{"formula": "Nd2RuAl3", "sg": "P63/mmc", "case": "(21-30) surface", "xc": "r²SCAN+rVV10", "work function Φ [eV]": 3.33}
{"formula": "EuGe2-type CaSi2", "sg": "P-3m1", "case": "(01-11) surface", "xc": "r²SCAN+rVV10", "work function Φ [eV]": 4.00}
{"formula": "TiV3", "sg": "P4/nmm", "case": "(001) face", "xc": "r2SCAN meta-GGA", "work function Φ [eV]": 3.69}
{"formula": "Ag3ZnIn", "sg": "P-1", "case": "(010) face", "xc": "r2SCAN meta-GGA", "work function Φ [eV]": 4.47}
{"formula": "Ti2Nb2C3", "sg": "C2/m", "case": "(001) surface", "xc": "r2SCAN meta-GGA", "work function Φ [eV]": 3.39}
{"formula": "O-Ti2NbAl", "case": "(110) face", "xc": "r2SCAN meta-GGA", "work function Φ [eV]": 4.02}
{"formula": "CaAuGa", "sg": "Pnma", "case": "(101) face", "xc": "DFT (PBEsol)", "work function Φ [eV]": 3.02}
{"formula": "Sn6S5", "sg": "C2/m", "case": "(010) face", "xc": "r²SCAN+rVV10", "work function Φ [eV]": 3.86}
{"formula": "Nb2NiSi2", "sg": "C2/m", "case": "(112) surface, no spin", "xc": "r2SCAN meta-GGA", "work function Φ [eV]": 4.74}
{"formula": "Ti4Ir3", "sg": "I4/mmm", "case": "(112) face", "xc": "r2SCAN meta-GGA", "work function Φ [eV]": 3.87}
{"formula": "Sc3CO2", "sg": "Immm", "case": "(001) face", "xc": "r2SCAN meta-GGA", "work function Φ [eV]": 2.65}
{"formula": "La3P2S", "sg": "Immm", "case": "(103) face", "xc": "r²SCAN+rVV10", "work function Φ [eV]": 2.70}
{"formula": "Ti2Si", "sg": "I4/mcm", "case": "(211) surface", "xc": "DFT (PBEsol)", "work function Φ [eV]": 4.25}
{"formula": "HfCuSiAs", "sg": "P4/nmm", "case": "(102) face", "xc": "r2SCAN meta-GGA", "work function Φ [eV]": 4.23}
{"formula": "Zr3P", "sg": "P42/n", "case": "(211) surface", "xc": "r2SCAN meta-GGA", "work function Φ [eV]": 3.79}
{"formula": "BaSc2Bi2O", "sg": "P4/mmm", "case": "(103) face", "xc": "r²SCAN+rVV10", "work function Φ [eV]": 3.36}
{"formula": "Fe4Ge", "sg": "I4/m", "case": "(100) face", "xc": "r2SCAN meta-GGA", "work function Φ [eV]": 3.87}
{"formula": "FeCo5", "sg": "P-3m1", "case": "(11-20) face", "xc": "r2SCAN meta-GGA", "work function Φ [eV]": 4.84}
{"formula": "Mn3Fe", "sg": "Pmmm", "case": "(110) surface", "xc": "r²SCAN+rVV10", "work function Φ [eV]": 4.64}
{"formula": "Fe2Co3", "sg": "I4/mmm", "case": "(110) face", "xc": "r2SCAN meta-GGA", "work function Φ [eV]": 4.89}
{"formula": "Sr3Mg7Ga4", "sg": "C2/m", "case": "(100) face", "xc": "r2SCAN meta-GGA", "work function Φ [eV]": 2.94}
{"formula": "RhPd3Bi8", "sg": "P2/m", "case": "(110) surface", "xc": "r²SCAN+rVV10", "work function Φ [eV]": 4.41}
{"formula": "Y5Cd4Al", "sg": "P4/mmm", "case": "(215) face", "xc": "r2SCAN meta-GGA", "work function Φ [eV]": 3.31}
{"formula": "Ni3Sn2", "sg": "Pnma", "case": "(201) face, ISPIN = 1", "xc": "r2SCAN meta-GGA", "work function Φ [eV]": 4.67}
{"formula": "LaMg4Ag2", "sg": "P42/mnm", "case": "(701) surface", "xc": "r2SCAN meta-GGA", "work function Φ [eV]": 3.35}
{"formula": "PdCu5Ga2", "sg": "Pbam", "case": "(021) surface", "xc": "r2SCAN meta-GGA", "work function Φ [eV]": 4.60}
{"formula": "Y4CBi2", "sg": "I4/mmm", "case": "(001) surface", "xc": "r²SCAN+rVV10", "work function Φ [eV]": 2.69}
{"formula": "LiHfAu4", "sg": "C2/m", "case": "(20-1) face", "xc": "r2SCAN meta-GGA", "work function Φ [eV]": 3.69}
{"formula": "Ca2MnZn2As2O2", "sg": "I4/mmm", "case": "(107) face", "xc": "r2SCAN meta-GGA", "work function Φ [eV]": 2.71}
{"formula": "Na2Au2Sn", "sg": "C2/c", "case": "(11-1) face", "xc": "r2SCAN meta-GGA", "work function Φ [eV]": 3.42}
{"formula": "TiTcSn4", "sg": "I4/mcm", "case": "(103) face", "xc": "r2SCAN meta-GGA", "work function Φ [eV]": 4.06}
{"formula": "Nb2C (niobium hemicarbide)", "sg": "P-3m1", "case": "(0001) face", "xc": "r2SCAN meta-GGA", "work function Φ [eV]": 4.62}